First-principles data

DFT-r2SCAN predicts that a Fe atom occupying a Cu lattice site (Fe_Cu) in stannite Cu2ZnSiTe4 (1 in 8) has a cell spin magnetic moment of 3 μ_B and a maximum local spin moment of 2.836 μ_B.

DFT-PBEsol gives N substituting for O (site 3 of 6) in CsAuI4O12 [C2] (4.17% N) a cell spin magnetic moment of 1 μ_B and a maximum local spin moment of 0.618 μ_B.

rMS-RPBEl gives neutral interstitial Li (Li_i) in alpha-PbCl2-type MnF2 (24-atom cell) (remark: not the ground state) a cell spin magnetic moment of 39.09 μ_B and a maximum local spin moment of 4.654 μ_B.

mBEEF gives a neutral In vacancy (V_In) (site 1 of 4) in In4P3Sb [P1] (32-atom cell) a cell spin magnetic moment of 0.998 μ_B and a maximum local spin moment of 0.215 μ_B.

DFT-r2SCAN gives a neutral Cd vacancy (V_Cd) (site 4 of 5) in Cd5ZnS3Se3 [Cm] (24-atom cell) (remark: doubtful: the moment doesn't fit the electron count, so bands are partly filled on this k-mesh) a cell spin magnetic moment of 1.556 μ_B and a maximum local spin moment of 0.252 μ_B.

RS-DDH predicts that a Zn atom occupying a Ga lattice site (Zn_Ga) (site 1 of 6) in Ga2TeS [Cm] (1 in 18) (remark: doubtful) has a cell spin magnetic moment of 1 μ_B.

EV93 predicts that a Ge atom occupying an As lattice site (Ge_As) in Ga3AlP2As2 [P-4m2] (1 in 8) (remark: doubtful) has a cell spin magnetic moment of 0.272 μ_B and a maximum local spin moment of 0.061 μ_B.

HISS gives a Co atom occupying a Ru lattice site (Co_Ru) in RuI3 [P63/mcm] (1 in 6) a cell spin magnetic moment of 1 μ_B and a maximum local spin moment of 0.887 μ_B.

r2SCAN+rVV10 predicts that a Pb atom occupying an In lattice site (Pb_In) in La3InO6 [Cmc21] (1 in 4) has a cell spin magnetic moment of 1 μ_B and a maximum local spin moment of 0.277 μ_B.

DFT-PBEsol predicts that a N atom occupying an O lattice site (N_O) (site 2 of 2) in LuH2O2Cl [Pnma] (6.25% N) has a cell spin magnetic moment of 1 μ_B.

TM predicts that a Gd atom occupying a Hf lattice site (Gd_Hf) in cotunnite HfO2 [Pnma] (25% Gd) has a cell spin magnetic moment of 6 μ_B and a maximum local spin moment of 6.707 μ_B.

DFT-PBEsol predicts that neutral Al on the Mn site (Al_Mn) (next to 4 Fe and 4 Mn) in Mn2FeAl [F-43m] (32-atom cell) (remark: doubtful: a reported test of magnetic order or of stability may not show what is said of it) has a cell spin magnetic moment of 4.236 μ_B and a maximum local spin moment of 2.312 μ_B.

PBEsol+D3(BJ) predicts that an As atom occupying a S lattice site (As_S) (next to 2 Cd and 2 Zn) in CdZn3S2Se2 [Amm2] (25% As) (remark: doubtful) has a cell spin magnetic moment of 0.054 μ_B and a maximum local spin moment of 0.024 μ_B.

DFT-PBEsol predicts that a neutral K vacancy (V_K) (13-fold site) in K2Na2SSe [P4mm] (24-atom cell) has a cell spin magnetic moment of 1 μ_B and a maximum local spin moment of 0.155 μ_B.

LAK predicts that Hg substituting for Ag in Sr2AgO2Br [R-3m] (1 in 4) has a cell spin magnetic moment of 1 μ_B and a maximum local spin moment of 0.267 μ_B.

DFT-PBEsol predicts that a neutral H interstitial in Ga9NAs8 [P31m] (36-atom cell) (remark: doubtful: the moment doesn't fit the electron count, so bands are partly filled on this k-mesh) has a cell spin magnetic moment of 0.750 μ_B and a maximum local spin moment of 0.083 μ_B.